We ran optB88-vdW//rev-vdW-DF2 on the reaction CH3CH2I* → CH3CHI* + H* on Ir(111) precovered with 1.9 (Cp) per nm² (1.61 nm² cell) (remark: not checked against measurements; the layer has a lower arrangement that the search missed) and found that its surface reaction energy ΔE, each adsorbate in its own cell is -0.09 eV.
When Rh(100): cyclo[CCH2CHCHCCH2CHCH]* → cyclo[CCH2CHCHCCHCHCH]* + H* is calculated with r2SCAN+rVV10//rev-vdW-DF2 (remark: not checked against measurements), the surface reaction energy ΔE, each adsorbate in its own cell is -0.18 eV.
When the reaction Al(hfac)Cl2* → AlCl2* + hfac* on Al/Cu-terminated θ-CuAl2(101) (hfac: hexafluoroacetylacetonate) is calculated with r2SCAN+rVV10//rev-vdW-DF2 (remark: this method puts whole depositions too far uphill; the surface itself rearranges), the surface reaction energy ΔE, each adsorbate in its own cell is 0.28 eV.
We ran optB88-vdW//rev-vdW-DF2 on the reaction Al(N(CH3)2)(dmap)* → Al(dmap)* + N(CH3)2* on Al-terminated NiAl(100) (dmap: 1-dimethylamino-2-propoxide) (remark: this method puts whole depositions too far uphill) and found that its surface reaction energy ΔE, each adsorbate in its own cell is -0.06 eV.
When the reaction CH3OH* + I* → CH3O* + HI* on Mo(110) precovered with 5.3 I per nm² (periodic surface cell of 1.12 square nanometres) is calculated with rev-vdW-DF2 (remark: not checked against measurements; the layer rearranges into a higher form than its reference, and a lower one may exist), the surface reaction energy ΔE, each adsorbate in its own cell is 0.65 eV.
We ran r2SCAN+rVV10//rev-vdW-DF2 on CH3OH* → CH3* + OH* over Ru(10-15) precovered with 1,3-cyclohexadiene at 1.2 nm⁻² (1.69 nm² cell, chd: 1,3-cyclohexadiene) (remark: not checked against measurements) and found that its surface reaction energy ΔE, each adsorbate in its own cell is -1.37 eV.
When *AlH(CH3)2 decomposition to *AlH(CH3) + *CH3 over the Al-terminated (100) facet of RuAl already covered by 13.0 F adatoms per nm² (periodic surface cell of 1.07 square nanometres) is calculated with r2SCAN+rVV10//rev-vdW-DF2 (remark: this method puts whole depositions too far uphill; the surface itself rearranges; a bond is so stretched that an adsorbate may be little more than its pieces; the layer rearranges into a higher form than its reference, and a lower one may exist), the surface reaction energy ΔE, each adsorbate in its own cell is -2.23 eV.
We ran HSE06-D3(BJ)//r2SCAN+rVV10 on the reaction O-W(NtBu)2(NMe2)* + O3 → O-W(NtBu)2(NMeCH2-OOOH)* (oxidant's insertion; following O-H* + W(NtBu)2(NMe2)2 → O-W(NtBu)2(NMe2)* + HNMe2; the grafted W is bonded to one O of the surface) on α-cristobalite SiO2(101) with 4.9 single silanols per nm² (1.63 nm² cell) (remark: not checked against measurements) and found that its overall reaction energy, from the separated reactants to the product is -2.07 eV and its product energy referenced to the separated reactants, at the energetically preferred site found is -2.59 eV.
When CH3NH2(ads) → CH3NH(ads) + H(ads) on the Pt(111) surface is calculated with rev-vdW-DF2 (remark: not checked against measurements), the surface reaction energy ΔE, each adsorbate in its own cell is 0.54 eV.
We ran RPBE//rev-vdW-DF2 on the reaction Ti(CH3)(Cp)* → Ti(CH3)* + (Cp)* on Si/Ti-terminated C54-TiSi2(131) (axes a < b < c) (remark: this method puts whole depositions too far uphill) and found that its surface reaction energy ΔE, each adsorbate in its own cell is 0.94 eV.
When the etch step F(g) → F (on its neighbour Ge), with none of the surface's bonds parted (the first reaction of F• near the Ge-Ge back bond of (*Ge)(*Si)GeF2; once the site has reacted with 1 F2) on Si0.5Ge0.5(100)-(2×1), with one F on each dimer atom (near the site: one Ge atom starts bonded to Si at 2.37, Ge at 2.43, Ge at 2.44, Ge at 2.45 Å, 1.22 nm² cell) is calculated with RPBE//r2SCAN+rVV10 (remark: not checked against measurements; its electronic state is in doubt; one random arrangement of the alloy), the reaction energy ΔE_r from the isolated reactants to the product is -2.61 eV.
We ran optB88-vdW//rev-vdW-DF2 on the reaction Al(hfac)Cl2* → Al(hfac)Cl* + Cl* on Al/Cu-terminated η2-CuAl(001) (axes b < c < a) (hfac: hexafluoroacetylacetonate) (remark: this method puts whole depositions too far uphill) and found that its surface reaction energy ΔE, each adsorbate in its own cell is -0.29 eV.
We ran optB88-vdW//rev-vdW-DF2 on cleavage of bromine from surface-bound SiBr2I2, with SiBrI2 and Br both staying adsorbed, on Mo5Si3(110) terminated by silicon (remark: not checked against measurements) and found that its surface reaction energy ΔE, each adsorbate in its own cell is -0.41 eV.
When the etch step (*O)(*Si)(*SiF)SiF + F2(g) → (*O)(*SiF)SiF2 + *SiF (F2 breaking the Si-Si back bond; O inserted in one of its back bonds) on dimerized Si(100)-(2×1) with one terminal Si-F bond per dimer atom (lateral cell size: 1.18 nm²) is calculated with rev-vdW-DF2//r2SCAN+rVV10 (remark: not checked against measurements), the energy of the product state with respect to the non-interacting reactants is -7.36 eV.
We ran r2SCAN+rVV10 on the reaction GeH4(g) → GeH3* + H* (dissociative adsorption; GeH3 goes to the Al adatom and H to the N rest atom) at an adatom and the nearest rest atom (bare Al and bare N) on clean Al-adatom AlN(000-1)-(2×2) surface (1.00 nm² simulation cell) (remark: not checked against measurements; other bonds change too; the product isn't quite the equation's) and found that its overall reaction energy, from the separated reactants to the product is -2.07 eV.
We ran RPBE//rev-vdW-DF2 on the surface reaction SiH4* → SiH3* + H* on silicon-terminated Mo3Si(110) precovered with 3.7 PF3/nm² (periodic surface cell of 1.35 square nanometres) (remark: not checked against measurements; the layer rearranges into a higher form than its reference, and a lower one may exist) and found that its surface reaction energy ΔE, each adsorbate in its own cell is 0.14 eV.
When the reaction Zr(C2H5)F3* → ZrF3* + C2H5* on Al-terminated D023-ZrAl3(110) is calculated with rev-vdW-DF2 (remark: this method puts whole depositions too far uphill), the surface reaction energy ΔE, each adsorbate in its own cell is 0.54 eV.
We ran r2SCAN+rVV10//rev-vdW-DF2 on *CHCNH → *CHCN + *H on the Co/Si-terminated CoSi2(110) facet (remark: not checked against measurements) and found that its surface reaction energy ΔE, each adsorbate in its own cell is -0.18 eV.
When MoOI3(ads) → MoOI2(ads) + I(ads) on tetragonal MoSi2(110) (Mo/Si termination) is calculated with rev-vdW-DF2 (remark: this method puts whole depositions too far uphill), the surface reaction energy ΔE, each adsorbate in its own cell is 0.13 eV.
We ran RPBE//r2SCAN+rVV10 on the etch step (*Ge)GeH3 → *GeH + GeH2(g) (GeH2 leaving; once the site has reacted with 2 H2) on Ge(111) with a monolayer of H (one on each outermost Ge atom) (lateral cell size: 1.25 nm²) (remark: r2SCAN+rVV10 missed its lab check on desorption; may include the relief of strain in an etched pit) and found that its net energy change of the reaction ending in isolated products is 1.22 eV.